Computed values

Compound, Case, Functional, Remark, Result
reaction Ru(PhEt)(chd)* → Ru(cyclo[CH2CHCHCHCHCH])(PhEt)* + H* on Ru(0001), "PhEt: ethylbenzene, chd: 1,3-cyclohexadiene", harmonic transition-state theory on r²SCAN+rVV10//rev-vdW-DF2, the same calculation in rev-vdW-DF2 missed its lab check on barriers, log10 of the forward rate constant in s⁻¹ at 200 °C 0.0; log10 of the forward rate constant in s⁻¹ at 300 °C 2.3; log10 of the forward rate constant in s⁻¹ at 400 °C 4.0; base-10 logarithm of the per-site reverse rate constant in s⁻¹ at 300 °C and unit coverages -20.9; log10 of the reactive sticking probability at 300 °C 0.0
reaction PhEt* + O* → cyclo[C(CHCH3)CHCHCHCHCH]* + OH* on Mo(110), PhEt: ethylbenzene, harmonic transition-state theory on rev-vdW-DF2, this method missed its lab check on barriers, log10 of the forward rate constant in site⁻¹ s⁻¹ at 200 °C and unit coverages 0.4; log10 of the forward rate constant in site⁻¹ s⁻¹ at 300 °C and unit coverages 2.4; log10 of the forward rate constant in site⁻¹ s⁻¹ at 400 °C and unit coverages 3.9; base-10 logarithm of the per-site reverse rate constant in s⁻¹ at 300 °C and unit coverages 6.5